Computed values

Calculations on Zn2NiGeO5 (Cm) with r²SCAN (remark: the magnetic order is undecided) yield a total magnetic moment per atom of 0.22 Bohr magnetons per atom.
With r²SCAN, we obtain for Ti2W4Tc (Amm2) a total magnetic moment per atom of 0.00 Bohr magnetons per atom.
Calculations on La3Au (Cmcm) with r²SCAN yield a total magnetic moment per atom of 0.00 Bohr magnetons per atom.
With r²SCAN, we obtain for Ac2Hg3Ga5 (P-4m2) a total magnetic moment per atom of 0.00 Bohr magnetons per atom.
With r²SCAN, we obtain for SrCaPd2H2 (P4mm) a total magnetic moment per atom of 0.00 Bohr magnetons per atom.
Calculations on CaPd2As2 (P4/mmm) with r²SCAN yield a total magnetic moment per atom of 0.00 Bohr magnetons per atom.
Calculations on Te7O12F4 (C2/c) with r2SCAN+rVV10 yield a total magnetic moment per atom of 0.00 Bohr magnetons per atom.
With r²SCAN, we obtain for Nb2CN (I4_1/amd) a total magnetic moment per atom of 0.00 Bohr magnetons per atom.